trigonal Ba2(IO3)(OH)3 (#157) / r²SCAN+rVV10 / lowest optical phonon frequency ω_opt(Γ): 55 cm-1 / highest Γ-point phonon frequency including LO–TO splitting: 3755 cm-1 / average frequency of the IR-active modes: 133 cm-1
rhombohedral K4Po3 (#166) / r²SCAN+rVV10 / lowest optical phonon frequency ω_opt(Γ): 24 cm-1 / highest Γ-point phonon frequency including LO–TO splitting: 133 cm-1
tetragonal Cu2CdTiSe4 (#121) / r²SCAN+rVV10 / lowest optical phonon frequency ω_opt(Γ): 45 cm-1 / highest Γ-point phonon frequency including LO–TO splitting: 349 cm-1
cubic K2NaAlF6 (#225) / r²SCAN+rVV10 / lowest optical phonon frequency ω_opt(Γ): 68 cm-1 / highest Γ-point phonon frequency including LO–TO splitting: 675 cm-1